Na3H2At in I4/mmm, no. 139 was studied in HSE06, where its calculated bandgap energy equals 4.2 eV.
Rb3Pm2ErS6 in C2/m was studied in HSE06 (remark: 4f levels left out), where its calculated bandgap energy equals 3.1 eV.
K2InCl5·H2O in Pnma, no. 62 was studied in HSE06, where its calculated bandgap energy equals 5.1 eV.
C9H14Br4 in P-1, no. 2 was studied in HSE06, where its calculated bandgap energy equals 4.8 eV.
Within GW (G0W0@r2SCAN), ZrP2S6 in P42/m is found to have a calculated bandgap energy of 2.9 eV.
intermetallic ZrRhIr in P63/mmc, no. 194 was studied in r2SCAN, where its calculated bandgap energy equals 0.0 eV.
Li3CeSc2Te6 (lithium cerium scandium telluride) in C2/m, no. 12 was studied in HSE06, where its calculated bandgap energy equals 1.5 eV.
Tl3Al2(PO4)3 in Pnma, no. 62 was studied in HSE06, where its calculated bandgap energy equals 4.7 eV.